DFT results

Calculations on TlSbS2 in P4122, tetragonal with HSE06 yield a net magnetization of 0.00 μB/atom.
With r2SCAN+rVV10, we obtain for LaBiOS2 in P21/m, monoclinic a net magnetization of 0.00 μB/atom.